First-principles data

Calculations on Mg2SrS3 (magnesium strontium sulfide) (No. 164) with DFT (LDA) (remark: without LO-TO splitting) yield a highest Γ-point phonon frequency of 360 1/cm.
Calculations on BaSeSO6 (R3) (+1.6% biaxial strain in the (0001) plane) with r2SCAN+D3(BJ) (remark: without LO-TO splitting) yield a highest Γ-point phonon frequency of 1251 1/cm.